Si3H8* dissociating to SiH3SiHSiH3* + H* on Co/Si-terminated CoSi(100) at 0.6 iPr-dad/nm², 1.56 nm² cell, iPr-dad: 1,4-diisopropyl-1,4-diazabutadiene
functional: harmonic transition-state theory on RPBE//rev-vdW-DF2
remark: an adsorbate has partly split; an adsorbed state may be short-lived; it may split as it lands
log10 k_fwd (s⁻¹) at 200 °C: 10.4
log10 k_fwd (s⁻¹) at 300 °C: 10.9
log10 k_fwd (s⁻¹) at 400 °C: 11.3

amorphous In-Ga-Zn oxide (In:Ga:Zn = 3:1:1), O atom (bonded to 2 In and 1 Zn; 3.80 Å from the defect) at an O vacancy (charge 0; the missing O was bonded to 3 In and 1 Zn; nearest metals In at 1.8 Å, In at 2.1 Å, Zn at 2.4 Å, In at 2.4 Å and Ga at 2.9 Å)
functional: DFT (r2SCAN)
remark: such values missed their lab check; a learned potential made the glass
¹⁷O quadrupolar coupling constant C_Q: 5.26 MHz
electric-field-gradient (EFG) asymmetry η: 0.55

free-standing Hf0.5Zr0.5O2 slab (parent phase: tetragonal P42/nmc, orientation: (101), cation layers: 6), indexed on a 3.6 × 3.6 × 5.2 Å cell, Hf and Zr in alternate planes, with 2 H2O taken up on each face, doped with 2 La for Hf and 1 O vacancy per 45 Å² cell, dopants in the second cation layer at the face with the higher vacuum level before doping
functional: PBEsol on r2SCAN+rVV10 geometries
remark: not checked against measurements; sensitive to the arrangement of H
doping-induced shift in the vacuum-level offset (high-E_vac side minus low-E_vac side, as assigned before doping): 0.57 eV

ferroelectric orthorhombic HfO2, C at the O position, charge +3, at a 4-fold site of O, C1 symmetry, local vibrational mode: the highest of 2
functional: DFT (r2SCAN)
remark: its lab check passed, but had no case like this
¹²C→¹³C isotope shift of the harmonic frequency for the defect's C atom: -24.8 1/cm
Δω_harm (¹⁶O → ¹⁸O at an O site 1.40 Å from the defect C): -14.0 1/cm

Mo (Im-3m), ordered alloy with Si on 1 of 16 Mo sites, neutral Mo15Si cell of symmetry Pm-3m
functional: DFT (r2SCAN)
remark: good to about 1 Å³
(V_alloy − V_host) per Si atom: -3.5 Å³

the reaction Ru(acac)(CO)2* → Ru(CO)2* + acac* on Ru(10-15), acac: acetylacetonate
functional: harmonic transition-state theory on r2SCAN+rVV10//rev-vdW-DF2
remark: the same calculation in rev-vdW-DF2 missed its lab check on barriers; the barrier may be too low, as DFT didn't follow the whole path
log10 k_fwd (s⁻¹) at 200 °C: 8.4
log10 k_fwd (s⁻¹) at 300 °C: 9.2
log10 k_fwd (s⁻¹) at 400 °C: 9.7
lg(k_rev/s⁻¹) at 300 °C, site-normalised, unit coverages: 4.7

alpha-quartz SiO2 (P3221), C on Si's site next to S on O's site, charge -1, spin 1/2, about C1 symmetry, nucleus: Si with 4 O at 1.60 to 1.62 Å, 2.71 Å from the atom with the most spin
functional: hybrid DFT (HSE06)
remark: a lower, rearranged state exists; the isotropic part lacks core polarization
²⁹Si Fermi contact term: -8.92 MHz
axial component b of the ²⁹Si hyperfine tensor (A∥ = a + 2b): -1.89 MHz

N DB with two Si back bonds near the Si3N4/(001) Si interface, 3.0 Å into the amorphous Si3N4 from interface 1, total charge 0, reaction: N-H → bare N + H on a nearby anion
functional: hybrid DFT (HSE06)
remark: one path at one site in one model; not checked against measurements
activation barrier in the forward direction: 1.99 eV
ETS − EFS: 1.10 eV
reaction energy, ΔE: 0.89 eV

amorphous In-Ga-Zn-O (In:Ga:Zn = 2:1:3), In atom (bonded to 6 O; 3.50 Å from the defect) at an O vacancy holding one H (charge -1; as H on metal; the missing O was bonded to 2 In and 2 Zn; nearest metals Zn at 1.5 Å, In at 1.7 Å, Zn at 2.1 Å, In at 2.5 Å and In at 3.5 Å)
functional: HSE06 on r2SCAN geometries
remark: such values missed their lab check, which had only other elements; a learned potential made the glass; it may ionize in a larger cell; metals trap two of the electrons, and in HSE06 such forms are almost never as stable as charge +1
QCC C_Q for In-115: 110 MHz

near-interfacial V_O in an amorphous La2O3/HfO2 bilayer, both layers amorphous, site with 1 Hf and 2 La neighbors in amorphous La2O3, 1.5 Å away from interface 2
functional: DFT (r2SCAN)
remark: one site in one model; the glass itself may hold the carrier; a lower structure may be missing; the same calculation in HSE06 missed its lab check
Fermi level above the amorphous La2O3 VBM at which charge states +2 and +1 have equal formation energy: 2.96 eV

aqueous cleavage of the Ga-N bond of GaF2(H2O)-NHGa(OH)2(H2O) (a cluster model of GaN) by H2O2 (keeping its O-O bond), 3 additional explicit waters, etchant concentration 1 mol L⁻¹, via initial coordination of the entering ligand to the metal, not the lowest route located
functional: ωB97M-V/C-PCM//B3LYP-D4
remark: this method missed its lab check; the metal has fewer neighbors than in many solids, so may react far more easily than its film; the metal may hold too few waters; ωB97M-V's barriers on metals are below measured ones; forms with a further bridge, which can be much lower, were left out
ΔG‡(25 °C, largest rise from reactants or any earlier minimum): 73.3 kJ mol⁻¹

a shorted capacitor of polar (Pca21) Hf0.5Zr0.5O2 (001) between RuAl(110) electrodes, 10 cation planes thick, ordered alloy, CsCl-type RuAl strained to fit the film, abrupt single-domain model, polarization counted from cubic fluorite
functional: PBEsol with a finer k-mesh on r2SCAN+rVV10 geometries
remark: the same calculation in r2SCAN+rVV10 missed its lab check; includes any change in the interface's bonding
ΔφBn on switching P from pointing toward the electrode to pointing away from it: -0.04 eV

transition state of the gas-phase protolysis Pt(acac)2 + (CH3)3CNH2 → Pt((CH3)3CNH)(acac) + Hacac, singlet path; Hacac: acetylacetone (enol), acac: acetylacetonate
functional: ωB97X-D3(BJ)
absolute frequency of the imaginary mode: 70 1/cm
length of the additional Pt-H bond between the two reactants: 2.14 Å
Pt–H Mayer BO (additional inter-reactant bond): 0.19
overall charge on the first reactant's atoms by Hirshfeld (stockholder) partitioning: 0.16 e

SiHI2 adsorbed on Si-terminated tetragonal MoSi2(112) precovered with 4.0 N(CH3)2 per nm², 1.24 nm² cell
functional: r2SCAN+rVV10//rev-vdW-DF2
remark: the same calculation in rev-vdW-DF2 missed its lab check on clean surfaces; the surface itself rearranges
ΔE_form with HI, SiH4 and H2 gases as the energy reference: -1.61 eV

aqueous-phase oxidation of In(OH)2(H2O)-AsH2 (a model cluster for InAs) with Br2 at the In-As bond, stepwise oxidative pathway, 1 M etchant, 3 added explicit waters
functional: LC-ωPBE-D3(BJ)/SMD//B3LYP-D4
remark: this method missed its lab check; rough, as its top isn't a saddle; the metal has fewer neighbors than in many solids, so may react far more easily than its film; the metal may hold too few waters; ωB97M-V's barriers on metals are below measured ones
ΔG‡(25 °C, largest rise from reactants or any earlier minimum): 2.3 kJ mol⁻¹
log10 k (Eyring, per bond, k in s⁻¹, 25 °C, 1 M etchant): 12.4

zinc-blende GaP (F-43m), Cd on Ga's site next to Cd on Ga's site, charge -1, spin 1/2, about C2v symmetry, nucleus: P with 4 Ga at 2.35 to 2.36 Å, 3.74 Å from the atom with the most spin, mean of 4 alike
functional: hybrid DFT (HSE06)
remark: the isotropic part lacks core polarization
A_iso(³¹P): 7.90 MHz
dipolar ³¹P hyperfine coupling T (A∥ = A_iso + 2T): 8.08 MHz